Simulation summary

According to HSEsol, the (110) surface of MoPt (Pmma) (4.6 Å film) has a work function of 4.90 eV. At the N12 level, a (100)-oriented slab of Fe2Co3Ni2 (around 8 Å in thickness, indices relative to the ordered structure's axes) shows a work function of 3.89 eV. According to DFT (PBEsol), the (10-10) surface plane of Sc3RhAl3Si2 (P-62m) (slab thickness = 5.7 Å) has a work function of 3.60 eV. According to DFT (PBEsol), the (001) surface plane of TaGe (P213) (slab thickness = 7.6 Å) has a work function of 4.21 eV.